Q: What does r²SCAN give for Na2CdGeO4 (space group Pc, no. 7)?
A: The optical dielectric constant calculated with r2SCAN is 2.99.

Task: estimate the HSE result for a neutral oxygen vacancy defect (Vac_O) in Zn2In2O5 (space group R3m, no. 160) (O-rich).
Answer: defect formation enthalpy ΔHf 1.81 eV